- Sb2Te3, recoiling Sb atom, tetradymite structure, bonded to 6 Te, 140-atom cell at 0 K, at r2SCAN+rVV10's lattice, kicked along [-0.84 1 -0.16 -0.28], 14° from pointing at a bonded neighbour, on a line that passes 0.8 Å from the Te atom 3.1 Å ahead: r²SCAN molecular dynamics (remark: not checked against measurements; from the kinematics of one head-on collision with a free atom) minimum xenon ion kinetic energy to reach the recoil threshold for any stable defect 10.4 eV, threshold electron energy for any lasting knock-on damage 411 keV